{"formula": "elemental silicon", "case": "substitutional B atom, defect charge of -1", "xc": "r²SCAN + T-matrix", "remark": "not checked against measurements", "resonant phonon-scattering frequency [THz]": 7.1}